Within r²SCAN, Mg4Pd2InAl (P-6m2) is found to have a plasma frequency ωp of 6.04 eV, a Fermi velocity vF (rms) of 9.12 ×10⁵ m/s, a ρ·λ of 13.1 ×10⁻¹⁶ Ω m², a lowest Drude plasma frequency of 4.35 eV, a plasma frequency along the direction where it is highest of 6.73 eV and an electrical resistivity times electron mean free path (ρ·λ) for transport along the best axis of 11.1 ×10⁻¹⁶ Ω m².
Within r²SCAN, WNi14Zn (P4/mmm) is found to have a formation energy of -0.02 eV/atom.
Within r²SCAN, La2Rh3Ge (R-3m) is found to have an average net Bader charge per La atom of 1.32 e, an average net Bader charge per Rh atom of -0.81 e and an average net Bader charge per Ge atom of -0.23 e.
Within r²SCAN, Y4NiPd (C2/c) is found to have a Pd quadrupolar coupling magnitude of 92.4 MHz and a highest-frequency Pd NQR line of 26.6 MHz.
C15H11F3N2O2Pd (Cc) was studied in r2SCAN+rVV10 shifted to the HSE06 gap, where its refractive index along the b axis at 589 nm equals 1.84, its refractive index at 3° from [001] at a wavelength of 589 nm equals 1.84 and its refractive index at 589 nm nearly parallel to a* equals 1.95.
Within r²SCAN, WIrB4 (P-6m2) is found to have an elastic shear modulus of 194 GPa, an E of 482 GPa, a Poisson coefficient of 0.25, a crystallographic density Dx of 12.4 g/cm³, an inverse volume compressibility of 308 GPa and a universal anisotropy of 0.53.
Within r2SCAN shifted to the HSE06 gap, MgHfWO6 (P42nm) is found to have a long-wavelength index of refraction of 2.16, a high-frequency dielectric constant of 4.65, a n at 589 nm of 2.23, a birefringence Δn at long wavelengths of 0.077, an optical anisotropy Δn (589 nm) of 0.078 and a νd of 23.
Within r²SCAN, CuZnRuO4 (Imma) is found to have a Cu magnetic moment of -0.57 Bohr magnetons and a Ru magnetic moment of 1.10 Bohr magnetons.
BaSeO4 (barium selenate) (I41/a) was studied in r²SCAN, where its average net Bader charge per Ba atom equals 1.72 e, its average net Bader charge per Se atom equals 2.99 e and its average net Bader charge per O atom equals -1.18 e.
Mg4Rh7As6 (Im-3m) was studied in r²SCAN, where its Rh-4d N(EF) per eV per Rh atom equals 0.47, its As-4s N(EF) per eV per As atom equals 0.066 and its As-4p N(EF) per eV per As atom equals 0.23.
Within r²SCAN, V6Mn5Ru (Immm) is found to have a Bader volume averaged over V sites of 11.3 Å³, a Bader volume averaged over Mn sites of 14.6 Å³ and a Bader volume averaged over Ru sites of 19.8 Å³.
Within r2SCAN+rVV10 shifted to the HSE06 gap, C22H26CdN8O6 (P-1) is found to have a refractive index at 34° from [001] at a wavelength of 589 nm of 1.62, a n(589 nm) at 37° from the a axis of 1.78 and a refractive index at 589 nm for light polarized at 54° to b of 1.93.
Within r²SCAN, Sr3Al2O6 (tristrontium aluminate) (I4/mmm) is found to have a me* of 0.68 m0.
Within r²SCAN, ScPdSn2 (I4/mmm) is found to have a calculated band-gap energy of 0.00 eV.
Within r²SCAN, IrCuIn4 (P4/mmm) is found to have a reflectance at 450 nm of 52 %, a reflectance at 550 nm of 54 %, a reflectance at 633 nm of 65 % and a reflectance at 650 nm of 66 %.
Within r²SCAN, ordered Hf0.5Ti0.5Au2 (P4/mmm) is found to have a volume of 17.7 Å^3/atom.
Within r2SCAN+rVV10, C14H14ClNO4 (Cc) is found to have a per-atom electron population of the occupied C(2p) states of 2.6, a centre of gravity of the occupied C 2p states with respect to the top of the valence band of -5.40 eV, a per-atom electron population of the occupied H(1s) states of 0.7, a centre of gravity of the occupied H 1s states with respect to the top of the valence band of -5.89 eV, a per-atom electron population of the occupied O(2p) states of 4.3 and a centre of gravity of the occupied O 2p states with respect to the top of the valence band of -4.41 eV.
Within r2SCAN+rVV10, KAgYCl5 (C2/c) is found to have a minimum Ag–Cl interatomic distance of 2.55 Å, a minimum Y–Cl interatomic distance of 2.61 Å and a minimum K–Cl interatomic distance of 3.04 Å.
Within r²SCAN, SrSO4 (P21/c) is found to have a stiffness coefficient c44 of 28.9 GPa, a stiffness coefficient c55 of 25.2 GPa, a stiffness coefficient c66 of 30.4 GPa, a stiffness coefficient c15 of -1.2 GPa, a stiffness coefficient c25 of -7.9 GPa and a stiffness coefficient c35 of -10.7 GPa.
Within r²SCAN, SrAgScSe2S (Cmcm) is found to have a centre of gravity of the occupied S 3p states with respect to the top of the valence band of -3.07 eV.
Ca5Ag12Zn2 (C2/m) was studied in r²SCAN, where its NN Ag–Ag separation equals 2.74 Å, its minimum Ag–Zn interatomic distance equals 2.78 Å and its minimum Ca–Ag interatomic distance equals 2.99 Å.
Within r²SCAN, RaMnS3 (P63/mmc) is found to have a volume of 23.3 Å^3/atom.
Mg3Pt4Al (P4/mmm) was studied in r²SCAN, where its worst-axis ρ0λ equals 14.8 ×10⁻¹⁶ Ω m².
Within r2SCAN+rVV10, CsLiPbBr4 (P21/m) is found to have a splitting of the top two valence bands of 0.02 eV.
Ir6InB5 (C2/m) was studied in r²SCAN, where its zz component of the In electric-field-gradient tensor in its principal axis system equals 19.8 ×10²¹ V/m², its asymmetry parameter of the electric field gradient at In equals 0.21, its In quadrupolar coupling magnitude equals 371 MHz and its highest-frequency In NQR line equals 61.5 MHz.
CsTcHCl6 (Cm) was studied in r2SCAN+rVV10, where its per-atom electron population of the occupied Cs(5p) states equals 6.0, its centre of gravity of the occupied Cs 5p states with respect to the top of the valence band equals -6.49 eV, its per-atom electron population of the occupied Tc(4d) states equals 5.1, its centre of gravity of the occupied Tc 4d states with respect to the top of the valence band equals -2.87 eV, its per-atom electron population of the occupied H(1s) states equals 0.5 and its centre of gravity of the occupied H 1s states with respect to the top of the valence band equals -6.60 eV.
Within r2SCAN+rVV10, Ba2HfS4 (I4/mmm) is found to have a splitting of the top two valence bands of 0.08 eV.
polar Dion–Jacobson phase CsNdNb2O7 was studied in r2SCAN shifted to the HSE06 gap, where its long-wavelength index of refraction equals 2.03, its high-frequency dielectric constant equals 4.11, its n at 589 nm equals 2.07, its birefringence Δn at long wavelengths equals 0.058, its optical anisotropy Δn (589 nm) equals 0.055 and its νd equals 32.
Mg6RhIn (R-3m) was studied in r²SCAN, where its elastic shear modulus equals 17.9 GPa, its E equals 48.7 GPa, its Poisson coefficient equals 0.36, its crystallographic density Dx equals 3.90 g/cm³, its inverse volume compressibility equals 58.5 GPa and its universal anisotropy equals 27.
Rb3LiHg2F9 (P-3m1) was studied in HSE06, where its calculated band-gap energy equals 0.00 eV.
Within r²SCAN, CdGeAsP (Cc) is found to have a stiffness coefficient c44 of 47.3 GPa, a stiffness coefficient c55 of 47.2 GPa, a stiffness coefficient c66 of 26.2 GPa, a stiffness coefficient c15 of -0.9 GPa, a stiffness coefficient c25 of 1.1 GPa and a stiffness coefficient c35 of -1.0 GPa.
Within r2SCAN+rVV10, TbPaSe4 (C2/m) (remark: 4f levels left out) is found to have an E_above_hull of 30 meV/atom and a crystallographic density Dx of 6.47 g/cm³.